With TASK, we obtain for interstitial H near the Al2O3/Al0.25Ga0.75N(0001) interface (5.1 Å into amorphous Al2O3 from interface 1, Ga face (0001) of Al0.25Ga0.75N against Al2O3, bonded to 1 O at charge +1 and to 2 Al at charge -1) (remark: one site in one model; one charge is only metastable; the H stays a proton, with its electrons on the stack's own atoms; the same calculation in HSE06 missed its lab check) a +1/0 trap level above the Al0.25Ga0.75N valence band edge of 4.63 eV.

With r2SCAN ΔSCF on r2SCAN+rVV10 geometries, we obtain for a surface Br atom (bonded to Mo of the adsorbate; 2.5 Å above the adsorbate-free surface's top heavy atom) beside reacted MoO2Cl2 (turned into BrCl2MoO2 (with Br from the slab, on Si)) on Si(100)-(2×1), with one Br on each dimer atom (coverage 0.85 per nm²) (remark: its lab check passed, but had no case like this; other products may be lower; less sure, as electrons probably drifted into a level that the hole pulls down) an EB(Br 3d5/2) (adsorbate-free surface E_vac = 0, calibrated to one experimental line) of 74.17 eV.

Calculations on an O atom (bonded to 3 Ga; 2.79 Å from the defect) (the higher in coupling of 2 such) at an O vacancy with two H 3.4 and 5.8 Å away (charge +2; as one H on metal and a hydroxyl; the missing O was bonded to 2 Ga and 1 Zn; the metals nearest to the vacant site are Ga at 1.7 Å, Ga at 2.0 Å, Zn at 2.2 Å, Ga at 3.3 Å and Zn at 3.4 Å) in non-crystalline Ga-Zn oxide of metal composition Ga:Zn = 2:1 with r2SCAN (remark: such values missed their lab check; a learned potential made the glass; includes a lasting rearrangement of the glass) yield a C_Q (e²qQ/h) of ¹⁷O of 6.43 MHz and an asymmetry parameter of the nuclear quadrupole interaction of 0.07.

Calculations on an O atom (bonded to 4 In; 2.43 Å from the defect) at an O vacancy holding one H (charge -1; as H on metal; the missing O was bonded to 4 In; nearest metals In at 1.8 Å, In at 1.9 Å, In at 2.1 Å, In at 2.8 Å and Ga at 3.7 Å) in In-Ga-Zn oxide (amorphous, 5:1:3 metal atomic ratio) with HSE06 on r2SCAN geometries (remark: such values missed their lab check; a learned potential made the glass; it may ionize in a larger cell; metals trap two of the electrons, and in HSE06 such forms are almost never as stable as charge +1) yield a C_Q (e²qQ/h) of ¹⁷O of 2.75 MHz.

With r2SCAN+rVV10, we obtain for the band of the rock of CH3 bonded to C (mixed with the Mo-N stretch of N bonded to C and Mo; the highest in wavenumber of 4 such; one mode per cell) at the reacting site after the step N-H* + Mo(NtBu)2(NMe2)2 → N-Mo(NtBu)2(NMe2)* + HNMe2 on (0001) face of beta-Si3N4 carrying 6.0 NH2 sites and 6.0 NH sites per nm² (cell covering 1.5 square nanometres) (remark: not checked against measurements; the product may have lower forms) an IR intensity per cell with the field normal to the surface of 1.5 km/mol.

Calculations on gaseous TiF3(NH3) (name: amminetrifluorotitanium) with CCSD(T)//ωB97X-D3(BJ) (remark: not checked against measurements; this method's vertical and adiabatic electronic energies are in an impossible order, so at least one is poor) yield an EA_vert of 0.17 eV.

Calculations on the Se_O defect in ZrSiO4 (space group I41/amd) (growth conditions chosen to minimise the dopant's formation energy, chemical potentials of -0.21 eV (Se) and -3.58 eV (O) referenced to the elements) with r2SCAN with HSE06 band edges (remark: not checked against measurements) yield a charge-state +3 formation energy (EF at the VB maximum) of -2.47 eV, a charge-state +2 formation energy (EF at the VB maximum) of -0.33 eV, a charge-state +1 formation energy (EF at the VB maximum) of 1.71 eV, a charge-state 0 formation energy (EF at the VB maximum) of 3.84 eV and a formation energy with the Fermi level at midgap of 3.84 eV.

With HSE06-D3(BJ)//r2SCAN+rVV10 with a CCSD(T) cluster correction, we obtain for the reaction (O)2AlCl* + H2O → (O)2Al(OH)* + HCl (co-reactant's ligand exchange; following O-H* + AlCl3 → O-AlCl2* + HCl and then O-H* + O-AlCl2* → (O)2AlCl* + HCl; the grafted Al is bonded to two O and one OH of the surface) on amorphous SiO2 with 4.1 OH per nm² (1.45 nm² cell) (remark: r2SCAN+rVV10 missed its lab check on barriers; a lower path may exist; no saddle was found; one patch of a glass that a learned potential made) a reaction barrier with respect to the adsorbed initial state of 1.79 eV and an effective activation barrier E_eff (maximum height of any state above any preceding state, desorption included) of 1.79 eV.

Calculations on the Re_Zn defect in B4 ZnO (total magnetic moment 1 μB for q = +4 and 2 μB for q = +3) with HISS (remark: an unsure charge correction; such barriers missed their lab check, and real ones can be far lower) yield a Marcus electron-capture barrier, q = +4 of 0.94 eV, an Eb,p (classical, CC diagram, q = +3 before capture) of 0.15 eV and a Marcus hole-capture barrier, q = +3 of 0.15 eV.

Calculations on the Sr_Al defect in YAG (Y3Al5O12) (at the 16a Wyckoff position with 6 O nearest neighbours, average distance 1.92 Å) with DD-RSH-CAM (remark: the host's gap may be too wide; this method missed its lab check) yield a trap level Et − Ev (-1/+1) of 2.08 eV and a trap depth Ec − Et (-1/+1) of 6.00 eV.

With r2SCAN on HSE06 geometries, we obtain for the (H_i–Ti_Hf) defect complex in HfSiO4 (space group I41/amd) (charge 0, spin 1/2, about C1 symmetry, nucleus: O with 1 Si at 1.62 Å, 1 Ti at 2.14 Å and 1 Hf at 2.23 Å, 2.14 Å from the atom with the most spin) a spin density integrated over the atom's Voronoi cell of 0.016 electrons.

With B2GP-PLYP-D3(BJ)//ωB97X-D3(BJ), we obtain for the gas-phase dissociative electron attachment e⁻ + AlCl2(iPr-amd) → AlCl2⁻ + iPr-amd (iPr-amd: N,N'-diisopropylacetamidinato) (remark: not checked against measurements) a thermodynamic energy threshold E_thr at 0 K of 3.34 eV.

With HSE06, we obtain for a Ge atom (bonded to 4 Si at 2.39 to 2.42 Å; 3.8 Å from the defect's centre; 6.2 Å into the Si0.75Ge0.25 from the other interface) at a Ge vacancy (charge -1; spin moment 1 μB; 7.6 Å into the Si0.75Ge0.25 from the interface) in a stack of pseudomorphic Si0.75Ge0.25 on Si(001) (remark: one small model of the interface) a net charge on Ge from ground-state IAO population analysis of -0.10 e.

With RPBE-D3//r2SCAN+rVV10, we obtain for SiH3(NMe2) adsorbed on fluorinated MgO(111), with 13.1 bridging F per nm² (coverage 1.09 per nm², intact) (remark: not checked against measurements) an adsorption energy (negative if bound) of -0.45 eV.

With B2GP-PLYP-D3(BJ)//ωB97X-D3(BJ), we obtain for the gas-phase dissociation La(NHMe)3 → La(NHMe)2 + NHMe (remark: not checked against measurements) a D_0 of 3.67 eV.

Calculations on a C atom (bonded to 3 H and N; one of 6 alike) of intact adsorbed SiH(NMe2)3 on pristine (-111) facet of m-HfO2 (coverage 0.76 × 10¹⁴ cm⁻²) with HSE06 ΔSCF on r2SCAN+rVV10 geometries (remark: not checked against measurements) yield a C 1s core-level shift (CLS) referenced to C with 3 H and one N as bonded neighbors in the free tris(dimethylamino)silane (3DMAS) molecule of -0.31 eV.

With HISS, we obtain for an unsaturated bond on a Si atom bonded to three C atoms, close to the interface of SiO2 on 4H-SiC(11-20) (0.8 Å into the 4H-SiC from interface 1, total charge 0, reaction: Si-H + H′2 → Si-H′ + HH′) (remark: one path at one site in one model; an end point may not be fully relaxed; the products have a lower arrangement; the same calculation in HSE06 missed its lab check) a ΔE of the final state (reference: passivated site alone at q = 0 and free H2) of 0.17 eV.

With HSE06 (partly with r2SCAN force constants) + T-matrix, we obtain for As on Ga's site in wurtzite GaN (space group P63mc) (neutral) (remark: not checked against measurements) a lowest frequency of resonant phonon scattering, identified from phase shifts, sharp or broad of 3.6 THz.

With optB88-vdW//rev-vdW-DF2, we obtain for the reaction CH3CH2OH* → CH2CH2OH* + H* on Ru(0001) precovered with 2.9 CH2CHCH2 per nm² (1.02 nm² cell) (remark: the same calculation in rev-vdW-DF2 missed its lab check on clean surfaces' barriers) an activation energy from the adsorbed reactant of 0.95 eV and a reverse reaction barrier with respect to separately adsorbed products of 0.97 eV.

Calculations on an O atom (bonded to 2 In and 1 Ga; to 3 In and 1 Ga without the defect; 3.09 Å from the defect) at an O vacancy with one H 3.9 Å away (charge -1; as H on metal; the missing O was bonded to 1 In and 2 Ga; the metals nearest to the vacant site are In at 1.4 Å, Ga at 1.7 Å, Zn at 2.2 Å, Ga at 2.8 Å and Zn at 3.6 Å) in In-Ga-Zn oxide (amorphous, 1:2:1 metal atomic ratio) with r2SCAN (remark: not checked against measurements; a learned potential made the glass; metals trap two of the electrons, and in HSE06 such forms are almost never as stable as charge +1; without the cell's charged background, about 0.2 eV higher per unit of positive charge; with the core hole its sign may differ) yield an initial-state O 1s core-level binding energy shift relative to the O average in the defect-free film of -0.34 eV and an initial-state O 1s core-level shift (CLS) from the same atom's binding energy in the pristine structure of -0.12 eV.

With PBEsol ΔSCF on r2SCAN+rVV10 geometries, we obtain for an Al atom (in C4H10AlO; bonded to O and C, and to 2 O of the surface) of the adsorbed product of the step O-H* + AlMe2(OiPr) → O-AlMe(OiPr)* + CH4 on (001)-oriented anatase TiO2 after surface hydroxylation (4.7 × 10¹⁴ terminal OH groups/cm²) (coverage 0.78 × 10¹⁴ cm⁻²) (remark: not checked against measurements; the real surface's full reconstruction is left out; the product may have lower forms) an Al 2p3/2 binding energy shift vs. gaseous dimethylaluminum isopropoxide (reference Al bonded to O and 2 C) of -0.76 eV.

Calculations on dissolved Be in Ta2N (space group P-31m) (rich limits set by the pure elements or spontaneous vacancies, ignoring other compounds) with r2SCAN (remark: not checked against measurements) yield an equilibrium activation energy for diffusion by the interstitial mechanism, relative to its most stable site (Ta-rich limit) of 3.84 eV and an equilibrium activation energy for diffusion by the interstitial mechanism, relative to its most stable site (N-rich limit) of 3.87 eV.

Calculations on the ligand transfer F* + Al(CH3)3 → CH3* + AlF(CH3)2, which hands CH3 to a top Al atom (originally bonded to 2 O and 2 F) on (0001) surface of fluorinated α-Al2O3, 10.2 F atoms/nm² (simulation cell with a 1.37 nm² cross-section parallel to the surface) with ωB97M-V//r2SCAN+rVV10 (remark: not checked against measurements; the starting site has a lower form) yield a lowest bound-state energy found, referenced to the separated reactants of -2.42 eV and an energy of the separated products relative to the most strongly bound state found of 1.94 eV.

With transition-state theory with Eckart tunneling on r2SCAN-D4//ωB97X-D3(BJ), we obtain for the gas-phase protolysis SiF4 + CH3SH → SiF3SCH3 + HF (remark: the same calculation in ωB97M-V missed its lab check on rates) a log10 of the high-pressure-limit rate constant (cm³ molecule⁻¹ s⁻¹) at 100 °C of -32.5, a log10 of the high-pressure-limit rate constant (cm³ molecule⁻¹ s⁻¹) at 200 °C of -28.6, a log10 of the high-pressure-limit rate constant (cm³ molecule⁻¹ s⁻¹) at 300 °C of -25.9 and a log10 of the high-pressure-limit rate constant (cm³ molecule⁻¹ s⁻¹) at 400 °C of -24.1.